DFT results

At the r2SCAN level, orthorhombic Ba₃AuGa [Fmmm] shows a CIELAB lightness of 75, an a* (CIELAB colour) of -2, a b* coordinate in CIELAB colour space of 4 and a colour coordinate C* (CIELAB) of 4.
According to r2SCAN, orthorhombic NiRh₅Zn₆ [Immm] has a CIELAB lightness of 78, an a* (CIELAB colour) of -2, a b* coordinate in CIELAB colour space of 1 and a colour coordinate C* (CIELAB) of 2.
According to r2SCAN, rhombohedral Sr₄CaMg₂ [R3̄m] has a CIELAB lightness of 83, an a* (CIELAB colour) of 1, a b* coordinate in CIELAB colour space of 9 and a colour coordinate C* (CIELAB) of 9.
At the r2SCAN level, Sc2MgSi2 [P4/mbm] shows a CIELAB lightness of 76, an a* (CIELAB colour) of -1, a b* coordinate in CIELAB colour space of 4 and a colour coordinate C* (CIELAB) of 4.